Computed values

1. α-Al2O3, Au atom occupying an Al lattice site, relaxed off-site Au configuration, -2 charge state: PBEsol on-site force constant of Au along the softest direction 6.0 eV/Å², on-site force constant of Au along the intermediate principal axis 16.0 eV/Å², Au self-force constant along the stiffest principal axis 16.0 eV/Å²